{"compound": "MgGa2SnN4", "space_group": "I-42m, tetragonal", "method": "r2SCAN, for one domain at 0 K", "absolute c-axis piezoelectric strain coefficient d33 [pC/N]": 0.0}
{"compound": "LaPdSn3", "space_group": "I4mm, tetragonal", "method": "r²SCAN", "average volume per atom [Å³/atom]": 25.7}
{"compound": "Sb3AsTe6", "space_group": "R3m", "method": "r2SCAN+D4", "bulk modulus [GPa]": 29}
{"compound": "V3CP", "space_group": "Cmcm, orthorhombic", "method": "r²SCAN", "r2SCAN electron-phonon resistivity at 300 K in the lowest-resistivity direction [μΩ·cm]": 35.17}